1. RhAl [Pm-3m], dissolved Ag, rich limits set by the pure elements or spontaneous vacancies, ignoring other compounds: PBEsol on r2SCAN geometries (remark: the same calculation in r2SCAN missed its lab check) equilibrium activation energy Q for diffusion via Al vacancies in the Rh-rich limit, measured from its lowest-energy site 2.77 eV, equilibrium activation energy for diffusion by the Al vacancy mechanism, relative to its most stable site (Al-rich limit) 5.99 eV
2. Al3Ti [I4/mmm, tetragonal], dissolved V, element-rich limits at μi = μi(pure element) or where a vacancy formation energy reaches zero, other compounds neglected: DFT-r2SCAN (remark: this method missed its lab check; this route is in doubt) equilibrium activation energy Q for diffusion via Al vacancies in the Ti-rich limit, measured from its lowest-energy site 3.04 eV, equilibrium activation energy for diffusion by the Al vacancy mechanism, relative to its most stable site (Al-rich limit) 5.64 eV
3. Al2Au [Fm-3m, cubic], dissolved K, element-rich limits at μi = μi(pure element) or where a vacancy formation energy reaches zero, other compounds neglected: RPBE on r2SCAN geometries (remark: the same calculation in r2SCAN missed its lab check; may not be converged with the cell's size; this route is in doubt) equilibrium activation energy Q for diffusion via Al vacancies in the Au-rich limit, measured from its lowest-energy site 0.64 eV, equilibrium activation energy for diffusion by the Al vacancy mechanism, relative to its most stable site (Al-rich limit) 1.27 eV